Computed values

According to PET-OMAD-S+D3(BJ) (machine-learned potential), a Hg-on-Cd substitution (site 4 of 4) in Cd4ZnS4Se (Imm2, No. 44) (1 in 12) has a substitution energy of 0.88 eV.